r²SCAN, with independent particles run on CoB (space group Pnma) finished: thin-film extinction coefficient (k) at λ = 365 nm = 1.88, Re(ñ) of the film at 365 nm = 2.43
r²SCAN, with independent particles run on Cu2HfGa (space group Fm-3m) finished: thin-film extinction coefficient (k) at λ = 365 nm = 2.12, Re(ñ) of the film at 365 nm = 2.96
r²SCAN, with independent particles run on Pa2Co6B (space group Fm-3m) finished: thin-film extinction coefficient (k) at λ = 365 nm = 3.97, Re(ñ) of the film at 365 nm = 4.36
r²SCAN, with independent particles run on Pd1 Sc1 Sn1 (space group P6̄2m, No. 189) finished: thin-film extinction coefficient (k) at λ = 365 nm = 2.74, Re(ñ) of the film at 365 nm = 2.64
r²SCAN, with independent particles run on NaCd4As3 (space group R-3m) finished: thin-film extinction coefficient (k) at λ = 365 nm = 2.33, Re(ñ) of the film at 365 nm = 3.07
r²SCAN, with independent particles run on Ir3 Ni1 O6 (space group P2/m, No. 10) finished: thin-film extinction coefficient (k) at λ = 365 nm = 0.92, Re(ñ) of the film at 365 nm = 2.72
r²SCAN, with independent particles run on B2 Ge1 V5 (space group I4/mcm, No. 140) finished: thin-film extinction coefficient (k) at λ = 365 nm = 2.69, Re(ñ) of the film at 365 nm = 3.06
r²SCAN+U with the gap of HSE06, with independent particles run on Mg1 O6 V2 (space group P1̄, No. 2) finished: thin-film extinction coefficient (k) at λ = 365 nm = 0.00, Re(ñ) of the film at 365 nm = 2.47
r²SCAN, with independent particles run on Cu1 Ir1 (space group P4/nmm, No. 129) finished: thin-film extinction coefficient (k) at λ = 365 nm = 3.49, Re(ñ) of the film at 365 nm = 2.17
r²SCAN, with independent particles run on Zr₂CS MAX phase finished: thin-film extinction coefficient (k) at λ = 365 nm = 1.69, Re(ñ) of the film at 365 nm = 2.43
r²SCAN+rVV10, with independent particles run on Bi1 Sc3 Te2 (space group Immm, No. 71) finished: thin-film extinction coefficient (k) at λ = 365 nm = 1.69, Re(ñ) of the film at 365 nm = 2.72
r²SCAN+U with the gap of HSE06, with independent particles run on fresnoite-type K₂V₃O₈ finished: thin-film extinction coefficient (k) at λ = 365 nm = 0.29, Re(ñ) of the film at 365 nm = 2.01
r²SCAN, with independent particles run on PrRuSi (space group Pnma) finished: thin-film extinction coefficient (k) at λ = 365 nm = 2.49, Re(ñ) of the film at 365 nm = 2.92
r²SCAN, with independent particles run on Au3 Cs1 Pb4 (space group Cmcm, No. 63) finished: thin-film extinction coefficient (k) at λ = 365 nm = 2.54, Re(ñ) of the film at 365 nm = 1.37
r²SCAN, with independent particles run on Hf2 Ir1 Mn3 (space group R3̄m, No. 166) finished: thin-film extinction coefficient (k) at λ = 365 nm = 2.90, Re(ñ) of the film at 365 nm = 2.67
r²SCAN+U with the gap of HSE06, with independent particles run on Fe1 La3 O6 (space group Cmc2₁, No. 36) finished: thin-film extinction coefficient (k) at λ = 365 nm = 0.00, Re(ñ) of the film at 365 nm = 2.13
r²SCAN with the gap of HSE06, with independent particles run on orthorhombic perovskite LuCoO₃ finished: thin-film extinction coefficient (k) at λ = 365 nm = 0.13, Re(ñ) of the film at 365 nm = 3.17
r²SCAN, with independent particles run on Ge1 Nd1 Pt1 (space group I4₁md, No. 109) finished: thin-film extinction coefficient (k) at λ = 365 nm = 1.67, Re(ñ) of the film at 365 nm = 2.74
r²SCAN+rVV10, with independent particles run on Nb1 S2 (space group P6̄m2, No. 187) finished: thin-film extinction coefficient (k) at λ = 365 nm = 1.40, Re(ñ) of the film at 365 nm = 2.96
r²SCAN, with independent particles run on Li3Mg4Zn2 (space group P-3m1) finished: thin-film extinction coefficient (k) at λ = 365 nm = 3.47, Re(ñ) of the film at 365 nm = 0.84
r²SCAN, with independent particles run on LaCu3 (space group Cmcm) finished: thin-film extinction coefficient (k) at λ = 365 nm = 2.51, Re(ñ) of the film at 365 nm = 1.90
r²SCAN, with independent particles run on Ag6 In1 Mg2 (space group P4₂/mnm, No. 136) finished: thin-film extinction coefficient (k) at λ = 365 nm = 2.76, Re(ñ) of the film at 365 nm = 0.86
r²SCAN, with independent particles run on Fe1 Ge3 Pr1 (space group I4mm, No. 107) finished: thin-film extinction coefficient (k) at λ = 365 nm = 2.98, Re(ñ) of the film at 365 nm = 2.97
r²SCAN+rVV10, with independent particles run on Zn7Al (space group P-6m2) finished: thin-film extinction coefficient (k) at λ = 365 nm = 4.56, Re(ñ) of the film at 365 nm = 0.87